{"formula": "PtNiCuAl2", "sg": "P3m1", "case": "(11-20) surface, 4.1 Å film", "xc": "EAM (force field)", "γ_surf [J/m2]": 1.44}
{"formula": "NbSiC2", "sg": "P3m1, trigonal", "xc": "PBEsol", "density of states within about 0.4 eV of the Fermi energy [states/eV per atom]": 0.354}
{"formula": "Ag4Pb2HfSnSe8", "sg": "C2, monoclinic", "xc": "PBE", "volume [Å³ per atom]": 31.1}
{"formula": "rutile SnO2", "sg": "P42/mnm", "case": "under +2% of biaxial strain in the (001) plane", "measured": "unstrained SnO2 (rutile, P42/mnm): band gap = 3.7 eV", "xc": "HSE06@PBE", "computed largest gap near E_F [eV]": 2.550, "computed energy separation between the highest filled and lowest empty states [eV]": 2.550}
{"formula": "thallium bismuth telluride (TlBiTe2)", "case": "(11-20)-cut slab, about 11 Å thick, with Lu for the outermost Bi", "xc": "HSEsol", "ionization energy [eV]": 4.75}
{"formula": "Ta2Nb2AsP3", "sg": "Cm, monoclinic", "xc": "PET-OMat-S (machine-learned potential)", "arithmetic mean of the Voigt and Reuss shear moduli [GPa]": 106.9, "VRH-averaged elastic modulus E [GPa]": 270.6, "Poisson's ratio (Voigt–Reuss–Hill average)": 0.266}
{"formula": "A-type yttrium(III) oxide(11-20) slab", "sg": "P-3m1, trigonal", "case": "3.7 Å film", "measured": "bulk Y2O3 (Ia-3): band gap = 5.6 eV (approximate value)", "xc": "WC", "computed smallest direct gap [eV]": 3.199}
{"formula": "ZnO", "sg": "F-43m", "case": "(110) surface, 6.5 Å film", "measured": "bulk ZnO (zinc blende, F-43m): band gap = 3.27 eV", "xc": "PBE0@PBE", "computed band gap [eV]": 3.71}
{"formula": "YNi2B2C", "sg": "I4/mmm", "case": "(100) surface, 7.1 Å film", "xc": "RPBE", "work function [eV]": 3.64}
{"formula": "Ba2ZrTiO6", "sg": "Fm-3m, cubic", "case": "neutral Ti antisite on the Zr site, 40-atom cell, from the pure elements", "xc": "r2SCAN", "formation energy E_f [eV]": 1.03}
{"formula": "titanium mononitride (TiN)", "case": "(001) surface plane, 10.5 Å film", "measured": "TiN (Fm-3m): work function = 4.5 eV (approximate value)", "xc": "PBEsol", "work function [eV]": 2.91}
{"formula": "AlCu", "sg": "R-3m, rhombohedral", "case": "Zn replacing Al, 1 in 16", "xc": "PBE", "unit-cell edge length a [angstrom]": 2.777, "c-axis lattice parameter [angstrom]": 12.38, "mean dopant-site bond length (CN = 12) [angstrom]": 2.697, "relative change in volume per atom [%]": -0.422}
{"formula": "Hf2CoCu", "sg": "P4/mmm, tetragonal", "case": "neutral Cu vacancy defect, 32-atom cell, from the pure elements", "xc": "PET-OMat-S (machine-learned potential)", "formation energy E_f [eV]": 0.85}
{"formula": "Lu2CdS4", "sg": "I41/amd, tetragonal", "case": "Hf replacing Lu, 1 in 8", "xc": "PBEsol", "remark": "doubtful", "total magnetic moment per cell [μ_B]": 0.285, "largest local spin magnetic moment μ_spin [μ_B]": 0.071}
{"formula": "CdTe", "sg": "P3m1", "measured": "CdTe (phase not stated): band gap = 1.5 eV (unstressed)", "xc": "HSE06", "computed largest gap near E_F [eV]": 1.662, "computed energy separation between the highest filled and lowest empty states [eV]": 1.662}
{"formula": "AlB3N2P2", "sg": "Cm", "case": "(010) surface, 7.6 Å film", "xc": "r2SCAN", "ionization energy [eV]": 4.97}